First-principles data

* clean W(110), surface W atom (bonded to H and 10 W; level with the adsorbate-free surface's top heavy atom; one of 4 alike) beside reacted H2S (split into S (on W) and 2 × H (on W)), surface coverage 0.88 nm⁻²: r²SCAN+rVV10 (remark: other products may be lower) bond length d(W-H) 1.91 Å, smallest bond length d(W–W) 2.68 Å, longest W–W bond length 3.17 Å